Computed values

We ran MACE-MPA-0 (machine-learned potential) on ZnHg₃S₂Se₂ (#5) and found that its G_H is 15.84 GPa, its aggregate Young's modulus Y (VRH) is 42.72 GPa, its largest normal-mode wavenumber at the simulation cell's Brillouin-zone center is 252.1 cm^-1, its enthalpy of mixing ΔH_mix from the I-42d end members Hg₂SSe and Zn₂SSe is 9.694 meV per atom, its ν (Hill average) is 0.348 and its longitudinal wave speed c_L in a polycrystal is 3.156 km s⁻¹.

We ran PET-OMat-S (machine-learned potential) on LaPtAuSi2 (P4/nmm) and found that its G_H is 55.19 GPa, its aggregate Young's modulus Y (VRH) is 144.2 GPa, its single-crystal elastic constant C11 is 192.5 GPa, its single-crystal elastic constant C12 is 74.09 GPa, its single-crystal elastic constant C13 is 95.77 GPa and its single-crystal elastic constant C33 is 201.0 GPa.

We ran MACE-MPA-0 (machine-learned potential) on WRu4Al3 (I4/mmm) and found that its G_H is 135.8 GPa, its aggregate Young's modulus Y (VRH) is 348.2 GPa, its single-crystal elastic constant C11 is 467.9 GPa, its single-crystal elastic constant C12 is 179.3 GPa, its single-crystal elastic constant C13 is 166.9 GPa and its single-crystal elastic constant C33 is 435.6 GPa.

When AuAgIn₄ (#123) is calculated with PET-MAD-S 1.6 (machine-learned potential), the G_H is 11.62 GPa, the aggregate Young's modulus Y (VRH) is 32.60 GPa, the single-crystal elastic constant C11 is 73.37 GPa, the single-crystal elastic constant C12 is 44.72 GPa, the single-crystal elastic constant C13 is 50.41 GPa and the single-crystal elastic constant C33 is 64.92 GPa.

We ran PET-OMAD-S (machine-learned potential) on Sc4AsTe2Se2 (C2/m) and found that its G_H is 38.60 GPa, its aggregate Young's modulus Y (VRH) is 94.23 GPa, its largest normal-mode wavenumber at the simulation cell's Brillouin-zone center is 246.8 cm^-1, its enthalpy of mixing ΔH_mix from the I4/m end members Sc₄AsSe₄ and Sc₄AsTe₄ is 18.34 meV per atom, its ν (Hill average) is 0.221 and its longitudinal wave speed c_L in a polycrystal is 4.540 km s⁻¹.

We ran DFT (PBEsol) on ScCuS2 (P3m1) and found that its G_H is 40.91 GPa, its aggregate Young's modulus Y (VRH) is 107.6 GPa, its single-crystal elastic constant C11 is 163.2 GPa, its single-crystal elastic constant C12 is 65.31 GPa, its single-crystal elastic constant C13 is 61.53 GPa and its single-crystal elastic constant C33 is 167.2 GPa.

We ran PET-OMAD-S (machine-learned potential) on Ag₈In₃ (#12) and found that its G_H is 20.16 GPa, its aggregate Young's modulus Y (VRH) is 56.45 GPa, its ν (Hill average) is 0.400, its longitudinal wave speed c_L in a polycrystal is 3.450 km s⁻¹, its polycrystalline transverse sound velocity is 1.408 km s⁻¹ and its elastic Debye temperature θ_D is 181.3 K.

We ran DFT (PBEsol) on MgCdSeTe (#24) and found that its G_H is 13.68 GPa, its aggregate Young's modulus Y (VRH) is 37.13 GPa and its ν (Hill average) is 0.357.